Computed values

When L12 Mn3Ge (Pm-3m) is calculated with r²SCAN, the R at λ = 450 nm is 50 %, the R at λ = 550 nm is 57 %, the R at λ = 633 nm is 53 % and the R at λ = 650 nm is 52 %.

When tetragonal Pd6CuZn2 (P4_2/mnm) is calculated with r²SCAN, the heat of formation is -0.35 eV/atom.

We ran r²SCAN on orthorhombic CaNb2N4 (Cmcm) and found that its valence-band separation Ev1 − Ev2 is 0.37 eV.

We ran r2SCAN+U on wurtzite manganous oxide and found that its average electron effective mass is 0.36 mₑ.

When orthorhombic Sr2AuZn2 (Amm2) is calculated with r²SCAN, the mean atoms-in-molecules (AIM) charge on Sr is 1.32 e, the mean atoms-in-molecules (AIM) charge on Au is -1.32 e and the mean atoms-in-molecules (AIM) charge on Zn is -0.66 e.

We ran r2SCAN+U on orthorhombic LaCrGeO5 (Pbam) and found that its La 5d orbital occupancy per atom is 1.1, its barycentre of the filled part of the La 5d band referenced to the valence band edge Ev is -3.79 eV, its La 4f orbital occupancy per atom is 0.2, its barycentre of the filled part of the La 4f band referenced to the valence band edge Ev is -2.82 eV, its Cr 3d orbital occupancy per atom is 4.1 and its barycentre of the filled part of the Cr 3d band referenced to the valence band edge Ev is -2.34 eV.

When tetragonal Y4GeTe3 (I4/mmm) is calculated with r2SCAN+rVV10, the ε2^inter(3 eV) is 6.7 and the ε2^inter(5 eV) is 8.7.

We ran r2SCAN + SOC on NH4CaBr3 (P21) and found that its valence-band spin splitting Δv is 0.00 meV and its energy separation of the spin-split conduction bands is 0.00 meV.

We ran r2SCAN+U+rVV10 on TiOCl (Pmmn) and found that its size of the O NMR quadrupolar coupling CQ is 1.05 MHz, its highest O NQR frequency is 0.313 MHz, its electric field gradient Vzz at Cl is -3.86 ×10²¹ V/m², its ηQ(Cl) is 0.31, its size of the Cl NMR quadrupolar coupling CQ is 7.63 MHz and its highest Cl NQR frequency is 3.87 MHz.

We ran r²SCAN on BaCu2Al9 (I41/amd) and found that its ρ × λ (worst axis) is 20.5 ×10⁻¹⁶ Ω m².

When trigonal barium zinc niobium oxide (Ba3ZnNb2O9) (P-3m1) is calculated with GW (G₀W₀@r2SCAN), the computed smallest valence-to-conduction band separation at the same k-point is 4.90 eV, the Z factor at the valence band edge is 0.75, the quasiparticle renormalization factor Z at the CBM is 0.80, the bandgap calculated with spin–orbit coupling (SOC) is 4.64 eV and the computed SOC-corrected minimum direct gap is 4.89 eV.

When Cs6CdF8 (R-3) is calculated with r²SCAN, the effective mass of holes in the a–b plane is 23 mₑ and the hole effective mass along the c axis is 34 mₑ.